DFT results

Bi3Ga4Sb (space group R3m, rhombohedral) was studied in r²SCAN, where its electronic DOS in a window of about ±0.2 eV centered on the Fermi energy equals 0.046 states/eV per atom.